First-principles data

r²SCAN gives substitutional P_Si at the coincidence-site interface of C54-structure TiSi$_{2}$(001) with TiN(111) terminated by Ti (interfacial area of 1.38 nm² per solute, 7:19 surface-cell matching, rotated 4.2°, strains of -3.1% and -3.6% applied to TiN, a the shortest and c the longest lattice axis) (remark: not checked against measurements; an idealized interface, with no sites tried inside the TiN; may not be fully relaxed; the host has moments that may be an artifact; the interface was relaxed in a higher electronic state; the conductor would break within itself first) an E$_{seg}$,FS (substitutional site in bulk TiSi$_{2}$, solute on the TiSi$_{2}$ fracture surface, negative if favourable) of -0.56 eV.